{"compound": "clean NiAl(110) slab", "system": "Cl atom (bonded to W, and to Al of the surface; Cl-W 2.47 Å, Cl-surface Al 2.34 Å; one of 2 alike) of intact adsorbed WCl6, θ = 1.08 nm⁻²", "method": "r²SCAN ΔSCF on r²SCAN+rVV10 geometries", "remark": "its lab check passed, but had no case like this; partly dissociated, with a bond stretched by over 18%; may be in another magnetic state; at best metastable, as a reacted form is lower", "binding energy of the Cl 2p3/2 photoemission line (zero at the Fermi level, calibrated using one measured line) [eV]": 198.68}
{"compound": "hydroxylated monoclinic HfO2(-111), with 2.3 terminal OH, 2.3 bridging OH and 2.3 H2O per nm²", "system": "Cl atom (bonded to Hf; accepting 2 H bonds from O) of intact adsorbed HfCl4, coverage 0.76 per nm²", "method": "HSE06 ΔSCF on r²SCAN+rVV10 geometries", "remark": "its lab check passed, but had no case like this; a bond of the surface opens", "Cl 2p3/2 BE (vs. E_vac of the adsorbate-free surface, one-point calibration to experiment) [eV]": 203.60}
{"compound": "clean cubic TaN(100) in a distorted geometry", "system": "Cl atom (bonded to Ta of the surface) of adsorbed atomic Cl, θ = 0.65 nm⁻²", "method": "r²SCAN ΔSCF on r²SCAN+rVV10 geometries", "remark": "its lab check passed, but had no case like this; the thin slab distorts; the surface is metastable, as it has a lower form; the slab is probably too thin, so it may be 0.4 eV off", "binding energy of the Cl 2p3/2 photoemission line (zero at the Fermi level, calibrated using one measured line) [eV]": 198.49}
{"compound": "clean (0001)-oriented α-Al₂O₃ surface", "system": "Cl atom (bonded to Al of the surface) of intact adsorbed SiH3Cl, θ = 0.73 nm⁻²", "method": "HSE06 ΔSCF on r²SCAN+rVV10 geometries", "remark": "its lab check passed, but had no case like this; partly dissociated, with a bond stretched by over 18%; at best metastable, as a reacted form is lower; a bond of the surface opens", "Cl 2p3/2 BE (vs. E_vac of the adsorbate-free surface, one-point calibration to experiment) [eV]": 204.40}
{"compound": "(0001) surface of β-Si₃N₄ with NH₂ and NH coverages of 6.0 and 6.0 nm⁻²", "system": "Cl atom (in Cl2H3N2Si; bonded to Si; one of 2 alike) of the adsorbed product of the step N-SiCl3* + N2H4 → N-SiCl2(NHNH2)* + HCl (earlier: SiCl4 binds at N-H and loses Cl as HCl), θ = 0.67 nm⁻²", "method": "HSE06 ΔSCF on r²SCAN+rVV10 geometries", "remark": "its lab check passed, but had no case like this; the product may have lower forms", "Cl 2p3/2 BE (vs. E_vac of the adsorbate-free surface, one-point calibration to experiment) [eV]": 204.21}
{"compound": "bare Au(111)", "system": "Cl atom (in ClH2Si; bonded to Si) of the adsorbed product of the step SiH2Cl2 → SiH2Cl* + Cl*, coverage 0.86 per nm²", "method": "PBEsol ΔSCF on r²SCAN+rVV10 geometries", "remark": "its lab check passed, but had no case like this; the real surface's full reconstruction is left out; the product may have lower forms", "binding energy of the Cl 2p3/2 photoemission line (zero at the Fermi level, calibrated using one measured line) [eV]": 198.69}
{"compound": "clean Pt(111) surface", "system": "Cl atom (in Cl2Si; bonded to Si; one of 2 alike) of reacted SiH2Cl2 (split into Cl2Si (on Pt) and 2 × H (on Pt)), θ = 0.94 nm⁻²", "method": "RPBE ΔSCF on r²SCAN+rVV10 geometries", "remark": "its lab check passed, but had no case like this; other products may be lower", "binding energy of the Cl 2p3/2 photoemission line (zero at the Fermi level, calibrated using one measured line) [eV]": 198.76}
{"compound": "bare Rh(111)", "system": "Cl atom (bonded to In, and to Rh of the surface; one of 3 alike) of intact adsorbed InCl3, coverage 1.01 per nm²", "method": "r²SCAN ΔSCF on r²SCAN+rVV10 geometries", "remark": "its lab check passed, but had no case like this; at best metastable, as a reacted form is lower", "binding energy of the Cl 2p3/2 photoemission line (zero at the Fermi level, calibrated using one measured line) [eV]": 197.68}
{"compound": "bare Ta(110)", "system": "Cl atom (in Cl3Hf; bonded to Hf) of the adsorbed product of the step HfCl4 → HfCl3* + Cl*, coverage 0.81 per nm²", "method": "r²SCAN ΔSCF on r²SCAN+rVV10 geometries", "remark": "its lab check passed, but had no case like this; the product may have lower forms; a charge-transfer final state, so the main line may lie higher", "binding energy of the Cl 2p3/2 photoemission line (zero at the Fermi level, calibrated using one measured line) [eV]": 198.88}
{"compound": "clean (1̄11)-oriented monoclinic ZrO₂ surface", "system": "Cl atom (in Cl5W; bonded to W; Cl-W 2.31 Å) of reacted WCl6 (split into Cl5W (on O and Zr) and Cl (on Zr)), θ = 0.75 nm⁻²", "method": "PBEsol ΔSCF on r²SCAN+rVV10 geometries", "remark": "its lab check passed, but had no case like this; other products may be lower; less sure, as electrons probably drifted into a level that the hole pulls down", "Cl 2p3/2 BE (vs. E_vac of the adsorbate-free surface, one-point calibration to experiment) [eV]": 204.22}
{"compound": "(111) face of silicon whose topmost atoms each carry a single chlorine atom", "system": "surface Cl atom (bonded to C of the adsorbate; 0.8 Å above the adsorbate-free surface's top heavy atom) beside reacted CF2 (turned into CClF2 (with Cl from the slab, on Si)), θ = 0.87 nm⁻²", "method": "HSE06 ΔSCF on r²SCAN+rVV10 geometries", "remark": "other products may be lower", "Cl 2p3/2 BE (vs. E_vac of the adsorbate-free surface, one-point calibration to experiment) [eV]": 205.13}
{"compound": "clean TiN(100) slab", "system": "Cl atom (in Cl4W; bonded to W, and to Ti of the surface; one of 4 alike) of reacted WCl6 (split into Cl4W (on N and Ti) and 2 × Cl (on Ti)), θ = 0.86 nm⁻²", "method": "r²SCAN ΔSCF on r²SCAN+rVV10 geometries", "remark": "its lab check passed, but had no case like this; other products may be lower", "binding energy of the Cl 2p3/2 photoemission line (zero at the Fermi level, calibrated using one measured line) [eV]": 199.12}
{"compound": "N-incorporated SiO₂ on Si(001)", "system": "added Cl atom (bonded to 1 Si at 2.00 Å; 5.1 Å into the amorphous SiO2 from the interface) at a Si dangling bond (backed by three O) with added Cl (charge 0; 5.7 Å into the amorphous SiO2 from the interface) in a stack", "method": "PBEsol ΔSCF on HSE06 geometries", "remark": "atoms' shifts narrowly missed their lab check; one small model of the interface", "Cl 2p3/2 peak position in binding energy (zero at the Si VBM, one-point experimental calibration) [eV]": 199.85}
{"compound": "Ru(0001)-(2×2) with 0.25 ML of O in hcp sites", "system": "Cl atom (in CH3ClSi; bonded to Si, and to Ru of the surface) of reacted SiMeCl3 (split into CH3ClSi (on O and Ru) and 2 × Cl (on Ru)), θ = 0.99 nm⁻²", "method": "PBEsol ΔSCF on r²SCAN+rVV10 geometries", "remark": "its lab check passed, but had no case like this; other products may be lower", "binding energy of the Cl 2p3/2 photoemission line (zero at the Fermi level, calibrated using one measured line) [eV]": 198.80}
{"compound": "clean Al(111) surface", "system": "Cl atom (in BCl2; bonded to B) of the adsorbed product of the step BCl3 → BCl2* + Cl*, θ = 0.91 nm⁻²", "method": "r²SCAN ΔSCF on r²SCAN+rVV10 geometries", "remark": "its lab check passed, but had no case like this; the product may have lower forms", "binding energy of the Cl 2p3/2 photoemission line (zero at the Fermi level, calibrated using one measured line) [eV]": 198.90}
{"compound": "interface model of orthorhombic Hf₀.₅Zr₀.₅O₂(100) on a-SiO₂", "system": "added Cl atom (bonded to 1 Hf at 2.50 Å and 1 Zr at 2.50 Å with an angle of 104°; 0.1 Å into the amorphous SiO2 from the interface) at an O vacancy with added Cl (charge +1; 0.1 Å into the amorphous SiO2 from the interface) in a stack", "method": "PBEsol ΔSCF on HSE06 geometries", "remark": "atoms' shifts narrowly missed their lab check; one small model of the interface; the alloy is an ordered stand-in", "core-level Cl 2p3/2 binding energy (from the valence band maximum of orthorhombic Hf0.5Zr0.5O2, calibrated to one measured line) [eV]": 196.93}
{"compound": "bare bixbyite Y2O3(111)", "system": "Cl atom (bonded to 3 Y of the surface) of reacted SiMe3Cl (split into C3H9Si (on O and Y) and Cl (on Y)), coverage 0.52 per nm²", "method": "r²SCAN ΔSCF on r²SCAN+rVV10 geometries", "remark": "its lab check passed, but had no case like this; other products may be lower", "Cl 2p3/2 BE (vs. E_vac of the adsorbate-free surface, one-point calibration to experiment) [eV]": 203.21}